Computed values

| formula | symmetry | case | theory | length of the most stretched W–W bond at 12.5% tensile strain [angstrom] | length of the most stretched W–W bond at 15% tensile strain [angstrom] | length of the most stretched W–W bond at 16.3% tensile strain [angstrom] | length of the most stretched W–W bond at 17.5% tensile strain [angstrom] | length of the most stretched W–W bond at 18.1% tensile strain [angstrom] | length of the most stretched W–W bond at 18.8% tensile strain [angstrom] |
|---|---|---|---|---|---|---|---|---|---|
| tungsten | #229 | ordered Ag-for-W substitution (1 per 16 W sites), neutral W15Ag cell of symmetry Pm-3m, in tension along [100], other stresses relaxed | r2SCAN meta-GGA | 3.683 | 3.774 | 3.814 | 3.856 | 3.856 | 3.860 |